Simulation summary

DFT (r2SCAN) predicts that Ta3GeC2 (P63/mmc, #194) has an energy of formation of -0.55 eV per atom. r2SCAN+rVV10 gives KPtBi (Cmcm) an energy of formation of -0.34 eV per atom. DFT (r2SCAN) predicts that Rh2CoSb (I4/mmm, #139) has an energy of formation of -0.17 eV per atom. hybrid DFT (HSE06) predicts that LiCdAlTe3 (Cm) has an energy of formation of -0.75 eV per atom. DFT (r2SCAN) predicts that HgSi7(P2O7)8 (P-1, #2) (NM calculation) has an energy of formation of -2.35 eV per atom. DFT (r2SCAN) predicts that LuBiMg2O6 (P-1, #2) has an energy of formation of -2.45 eV per atom. DFT (r2SCAN) predicts that TaNiPd4Au4 (C2/m, #12) has an energy of formation of -0.20 eV per atom. r2SCAN+D4 gives Au2TeO6 (P21/c, #14) an energy of formation of -0.40 eV per atom. r2SCAN+rVV10 predicts that SbP8 (C2/m) has an energy of formation of 0.02 eV per atom. DFT (r2SCAN) predicts that barium cyanate (BaC2O2N2) (R-3c, #167) has an energy of formation of -1.37 eV per atom. r2SCAN+rVV10 gives SrIrF6 (R-3, #148) an energy of formation of -2.66 eV per atom. DFT (r2SCAN) gives SrLaAgHgO4 (P2/m) an energy of formation of -2.10 eV per atom. r2SCAN+rVV10 predicts that K4PbSnGe2 (I-4, #82) has an energy of formation of -0.32 eV per atom. DFT (PBEsol) gives CaRe9Ru50 (P-62m, #189) an energy of formation of 0.00 eV per atom. DFT (r2SCAN) gives Mn3Fe3OsN7 (R3) (no spin) an energy of formation of -0.02 eV per atom. DFT (r2SCAN) predicts that gallium tantalate (GaTaO4) (I41md, #109) has an energy of formation of -2.65 eV per atom.